DFT results

Crystal	Space group	System	Theory	Remark	Result
α-alumina	R-3c, no. 167	Ga_Al-Cl_O complex, q = 0, S = 1/2, approximately C1 symmetry	HSE06 hybrid DFT	this charge is never the stable one	spin population summed over all Al atoms 0.03 electrons; spin population summed over all Cl atoms 0.05 electrons; spin population summed over all Ga atoms 0.45 electrons; spin population summed over all O atoms 0.48 electrons
AlN (aluminum nitride)	-	Mg_Al-Hf_Al complex, -1 charge state, S = 1/2, symmetry close to Cs	PBEsol on HSE06 geometries	-	spin population summed over all Al atoms 0.39 electrons; spin population summed over all Hf atoms 0.26 electrons; spin population summed over all Mg atoms 0.00 electrons; spin population summed over all N atoms 0.35 electrons